First-principles data

| crystal | space group | system | method | remark | result |
|---|---|---|---|---|---|
| Rh₂YZn₄ | P4₂/mnm, no. 136 | (100) face, 3.7 Å thick film | r²SCAN+SOC | - | work function 4.09 eV |
| BeS₄Zn₃ | I4̄2m, no. 121 | - | r²SCAN+rVV10 | - | volume 18.0 Å³/atom |
| AgLaOSe | P4/nmm, no. 129 | - | r²SCAN+D3(BJ)-ATM | - | hole mass (harmonic mean over directions) 0.528 m_e |
| Y2SiI2 | R-3m | - | LDA | - | theoretical band gap 0.00 eV |
| NZr₂ | P3̄m1, no. 164 | (101̄0) face, 11.3 Å thick film | HSE06 | - | work function 3.06 eV |
| Co₃PdTi₄ | R3̄m, no. 166 | - | r2SCAN | - | density of states within about 0.4 eV of the Fermi level 0.839 states/eV per atom; spin polarisation near the Fermi level 11.64 %; largest spin moment on one atom 1.519 μB |
| Ca2TeCl2 | P-3m1 | Se substituting for Te, 1 in 6 | DD-r²SCANH | doubtful: the cells may differ in a second way, such as a distortion that only some of them made, so their differences needn't come from the stated change | theoretical widest gap near the Fermi level 4.305 eV; theoretical gap between filled and empty levels 4.305 eV |
| As₂Mg₂Sr | P3̄m1, no. 164 | (112̄0) face, 17.6 Å thick film | r2SCAN | - | electron affinity 2.62 eV |
| Bi3Te2S | P-3m1 | P substituting for Te (3-fold site), 1 in 16 | HSE06+D3(BJ) | - | theoretical gap between filled and empty levels 0.000 eV |
| Al₃As₆B₂Ga | P3m1, no. 156 | Te replacing As (TeAs) (site 6 of 6), sublattice concentration 1/18 | r²SCAN+D3(BJ) | doubtful | substitution energy 1.77 eV |
| H6AsNO4 | I-42d | Si substituting for As, 1 in 4 | r2SCAN | doubtful: the cell's symmetry or starting geometry may have kept it from a lower structure | largest spin moment on one atom 0.193 μB |
| BiI₆Na₂Tl | R3, no. 146 | neutral Na-site vacancy (VNa) (site 2 of 2), simulation box of 30 atoms | HSE06 | doubtful | net spin moment of the cell 0.500 μB; largest spin moment on one atom 0.106 μB |
| C₈Nb₃TaTi₄ | C2/m, no. 12 | neutral Nb on the Ti site (NbTi) (site 2 of 2), simulation box of 48 atoms | r²SCAN+SOC | - | density of states within about 0.4 eV of the Fermi level 0.301 states/eV per atom |
| Co₅FeHf₄Mn₂ | C2/m, no. 12 | - | PBEsol | - | density 12.25 g/cm³; mean distance to the nearest neighbour 2.514 Å; lattice constant a 8.428 Å; lattice constant b 4.898 Å; lattice constant c 8.221 Å; β of the conventional cell 110.3 ° |
| Sc3RuAg2 | P4/mmm | neutral Sc vacancy (14-fold site), 24-atom cell, from the pure elements | HSE06 | doubtful: it includes the strain energy of another functional's geometry | defect formation energy 1.86 eV |
| CoCs₃H₆ | Fm3̄m, no. 225 | neutral Cs-site vacancy (VCs) (6-fold site), simulation box of 30 atoms | PBEsol | - | largest spin moment on one atom 0.394 μB |